Computed values

formula  system  functional  remark  result
gas-phase dissociative ionization e⁻ + TiF4(thf) → TiF3(thf) + F⁺ + 2 e⁻  thf: tetrahydrofuran  ωB97M-V//ωB97X-D3(BJ)  not checked against measurements  thermochemical threshold energy at 0 K 22.68 eV
amorphous HfO2 with 6.7 OH per nm²  reaction O-H* + BCl3 → O-BCl2* + HCl, 1.19 nm² cell, gas at 10 Pa  transition-state theory on HSE06-D3(BJ)//r²SCAN+rVV10  r2SCAN+rVV10 missed its lab check on sticking probabilities; one patch of a glass that a learned potential made; the products lie above the transition state; the saddle covers only an earlier part of the step; with estimated vibrations  log10 of the reaction probability per collision (250 °C) 0.0
isolated system of one neutral iodine atom and one neutral mercury atom  lowest potential curve found, separated-atom asymptote set to zero  scalar-relativistic r²SCAN  not checked against measurements  interaction energy (2.6 Å apart) -0.724 eV
gas-phase dissociative electron attachment e⁻ + GaMe3(NH3) → GaMe2(NH3)⁻ (as loosely held pieces) + CH3  -  B2GP-PLYP-D3(BJ)//ωB97X-D3(BJ)  not checked against measurements  thermochemical threshold energy at 0 K 2.72 eV
InGaZnO₄ (amorphous, 6.9 surface OH per nm²)  surface O atom (bonded to H and In, and to Al of the adsorbate; 0.3 Å above the adsorbate-free surface's top heavy atom) beside the adsorbed product of the step O-AlMe2* + H2O → O-AlMe(OH)* + CH4 (earlier: AlMe3 monomer binds at O-H and loses Me as CH4), adsorbed at an areal density of 0.86/nm²  PBEsol ΔSCF on r²SCAN+rVV10 geometries  its lab check passed, but had no case like this; one small patch, and a learned potential made the glass; the surface is metastable, as it has a lower form; the product may have lower forms  core-level O 1s binding energy (from the vacuum level of the adsorbate-free surface, calibrated to one measured line) 536.95 eV; core-level O 1s binding-energy shift (relative to the substrate's own line) 2.31 eV
isolated system of one neutral chromium atom and one neutral yttrium atom  lowest electronic state located, positive if the negative end points away from Y  scalar-relativistic r²SCAN  -  dipole moment (0.25 Å apart) 2.73 D; dipole moment (0.3 Å apart) 2.62 D; dipole moment (0.35 Å apart) 2.61 D; dipole moment (0.4 Å apart) 2.05 D; dipole moment (0.45 Å apart) 0.89 D; dipole moment (0.5 Å apart) -1.17 D
bare Mo(110)  MoO2Cl2 adsorbed on a full inhibitor layer of trimethoxy(propyl)silane (bound by Si(nPr)(OMe)3 → SiC5H13O2* + CH2O* + ½ H2; 2.0 per nm²), less one molecule per cell,, 1.54 nm² cell, gas at 10 Pa  transition-state theory on optB88-vdW//r²SCAN+rVV10  not checked against measurements; with estimated vibrations  log10 of the equilibrium fractional coverage by the intact molecule, ignoring reactions (400 °C) 0.0
hydrogenated amorphous silicon carbonitride (SiCN:H) with 39% H (modelled as Si36N22C28H54)  one NH3 molecule, at one cell's lowest site, centred 0.33 Å from the nearest atom of the undisturbed glass, closest contact N to Si 1.80 Å  PBE0-D3(BJ) on r²SCAN+rVV10 geometries  not checked against measurements; the glass is a bond-switching model; bonds of the glass change  solution energy (from the free gas, negative if bound) -1.43 eV
aqueous cleavage of the Si-O bond of SiF3-OSO2OH (a cluster model of SiO2 in sulfuric acid) by HF with H3O⁺  extra explicit H2O: 3, etchant: 1 mol/L, preassociated, mechanism: associative  LC-ωPBE-D3(BJ)/SMD//B3LYP-D4  this method missed its lab check  Gibbs energy barrier at 25 °C (largest rise from the reactants or any minimum reached first) 20.1 kJ/mol; log10 of the Eyring rate per bond in s⁻¹ (25 °C, 1 mol/L of preassociated etchant) 9.3
α-cristobalite SiO2(101) with 4.9 single silanols per nm²  C atom (in C13H17Hf; bonded to H, 2 C and Hf; one of 8 alike) of the adsorbed product of the step O-H* + Hf(MeCp)2Me(OMe) → O-Hf(MeCp)2Me* + MeOH, coverage 0.61 per nm²  HSE06 ΔSCF on r²SCAN+rVV10 geometries  not checked against measurements; the product may have lower forms  core-level C 1s binding-energy shift (relative to C bonded to H, 2 C and Hf in gaseous Hf(MeCp)2Me(OMe), 1.42, 1.42 and 2.50 Å from its heavy neighbours) 0.27 eV
hydroxylated alpha-phase Al₂O₃ (0001) with 15.3 × 10¹⁴ bridging OH groups per cm²  surface Al atom (bonded to 6 O; 0.9 Å below the surface's top heavy atom; one of 7 alike)  PBEsol ΔSCF on r²SCAN+rVV10 geometries  -  core-level Al 2p3/2 binding-energy shift (relative to the substrate's own line) -0.04 eV
reaction of adsorbed Al(N(CH₃)₂)3 with adsorbed NiCl₂ to give adsorbed Al(N(CH₃)₂)3Cl and NiCl on the Al/Ni-terminated (110) surface of NiAl  -  r²SCAN+rVV10//rev-vdW-DF2  this method puts whole depositions too far uphill  reaction energy (each species adsorbed separately) 0.38 eV